r2SCAN meta-GGA gives CeAgOTe (#129) a net magnetization of 0.00 μB/atom.
r2SCAN meta-GGA predicts that Cs3Ag2InF9 (#164) has a net magnetization of 0.07 μB/atom.
r²SCAN+U predicts that Ag3FeO4 (I-42m) has a net magnetization of 0.38 μB/atom.
r²SCAN+U gives CsCoF3 (#12) a net magnetization of 0.00 μB/atom.